the reaction MoO2F2* → MoO2F* + F* on Mo(110) precovered with 7.1 CH3 per nm², 1.12 nm² cell
functional: r2SCAN+rVV10//rev-vdW-DF2
remark: the same calculation in rev-vdW-DF2 missed its lab check on clean surfaces' barriers; the barrier may be too high, as the path starts above the reactants' lowest state; the saddle has no imaginary mode on a rigid slab
activation barrier relative to the adsorbed reactant: 0.92 eV
transition-state level on the energy profile, with the gas-phase reactant as zero: -2.66 eV
ΔΔE_TS (covered − clean, each vs. gas phase): 1.44 eV

AlHI* → AlH* + I* step on a θ-CuAl₂(101) slab with mixed Al/Cu termination
functional: r2SCAN+rVV10//rev-vdW-DF2
remark: the same calculation in rev-vdW-DF2 missed its lab check
activation barrier relative to the adsorbed reactant: 0.17 eV

elementary step CHCCHCCHC* + * → CHCCHCCH* + C* on Rh(100)
functional: r2SCAN+rVV10//rev-vdW-DF2
remark: the same calculation in rev-vdW-DF2 missed its lab check; the barrier may be too low, as DFT didn't follow the whole path
activation barrier relative to the adsorbed reactant: 0.95 eV

*SiH₃CH₂CHCH₂ decomposition to *CH₂CHCH₂ + *SiH₃ over the Ni/Si-terminated (010) facet of NiSi (lattice constants b < a < c)
functional: r2SCAN+rVV10//rev-vdW-DF2
remark: the same calculation in rev-vdW-DF2 missed its lab check; a much lower path may exist
activation barrier relative to the adsorbed reactant: 1.69 eV
transition-state level on the energy profile, with the gas-phase reactant as zero: -1.50 eV

CH₃C(CH₂)NH₂* dissociation to CH₃C(CH)NH₂* + H* on the CoSi₂(110) surface exposing both Co and Si
functional: r2SCAN+rVV10//rev-vdW-DF2
remark: the same calculation in rev-vdW-DF2 missed its lab check
activation barrier relative to the adsorbed reactant: 1.02 eV
transition-state level on the energy profile, with the gas-phase reactant as zero: -0.88 eV

the reaction SiH2I2* → SiHI2* + H* on Si-terminated Mo3Si(110) precovered with 17.0 O per nm², 1.35 nm² cell
functional: RPBE//rev-vdW-DF2
remark: the surface itself rearranges; the layer rearranges into a lower form than its reference; it may split as it lands; the layer has a lower arrangement that the search missed; the barrier may be too high, as the path starts above the reactants' lowest state; the saddle has no imaginary mode on a rigid slab; counts from the reactant's rearranged layer; the top may be too high, as its layer is in a higher form than the reactant's; the search may have missed a lower arrangement of the layer; may include a further rebuilding of the surface; the saddle is mainly another motion than the bond's breaking
activation barrier relative to the adsorbed reactant: 1.70 eV

H-transfer step from adsorbed CH₂CHCH(CH₂)O to the Ir(100) surface, CH₂CHCH(CH₂)O* → CH₂CCH(CH₂)O* + H*
functional: r2SCAN+rVV10//rev-vdW-DF2
remark: the same calculation in rev-vdW-DF2 missed its lab check
activation barrier relative to the adsorbed reactant: 0.52 eV

the reaction Ru(CH2CHCHCH2)(CO)3* → Ru(CH2CHCHCH)(CO)3* + H* on Ru(0001) precovered with 7.5 NH per nm², 1.59 nm² cell
functional: rev-vdW-DF2
remark: this method missed its lab check on clean surfaces' barriers; a ligand is bound by another atom than usual; the layer has a lower arrangement that the search missed
activation barrier relative to the adsorbed reactant: 0.43 eV

the reaction Si3H8* → SiH3SiHSiH3* + H* on Si-terminated NbSi2(10-12) precovered with 7.8 CH3O per nm², 1.53 nm² cell
functional: rev-vdW-DF2
remark: this method missed its lab check on clean surfaces' barriers; the surface itself rearranges; an adsorbed state may be short-lived; it may split as it lands; the barrier may be too low, as DFT didn't follow the whole path
activation barrier relative to the adsorbed reactant: 1.96 eV

reaction Ni(iPr-dad)2* → Ni(CH3CH(CH3)NCHCHNC(CH3)CH3)(iPr-dad)* + H* on Al/Ni-terminated NiAl(110) precovered with 7.3 CH3 per nm², 1.64 nm² cell, iPr-dad: 1,4-diisopropyl-1,4-diazabutadiene
functional: RPBE//rev-vdW-DF2
remark: the barrier may be too high, as the path starts above the reactants' lowest state; the reactant is unbound in this method, so this means little
activation barrier relative to the adsorbed reactant: 2.51 eV

Al–ligand bond scission in adsorbed Al(N(CH₃)₂)3Cl yielding surface-bound Al(N(CH₃)₂)2Cl and N(CH₃)₂ fragments on Al/Ru-terminated RuAl(110)
functional: rev-vdW-DF2
remark: this method missed its lab check
activation barrier relative to the adsorbed reactant: 0.36 eV

the reaction Mo(Cp)* → Mo(cyclo[CCHCHCHCH])* + H* on Si-terminated Mo5Si3(110)
functional: optB88-vdW//rev-vdW-DF2
remark: the same calculation in rev-vdW-DF2 missed its lab check
activation barrier relative to the adsorbed reactant: 1.56 eV